elementary step SiClI* → SiCl* + I* at the Ni/Si-terminated (111) surface of NiSi
functional: RPBE//rev-vdW-DF2
remark: the surface itself rearranges; a bond is so stretched that an adsorbate may be little more than its pieces; the saddle has no imaginary mode on a rigid slab; the barrier may be too low, as DFT didn't follow the whole path
activation barrier from the adsorbed reactant: 0.03 eV

amorphous indium gallium oxide with an atomic In:Ga ratio of 1:1, In atom (bonded to 5 O at 2.05 to 2.19 Å) (the lower in coupling of 2 such), quenched structure 3, no defects
functional: HSE06 on r2SCAN geometries
remark: such values missed their lab check, which had only other elements; a learned potential made the glass
quadrupole coupling C_Q of ¹¹⁵In: -212 MHz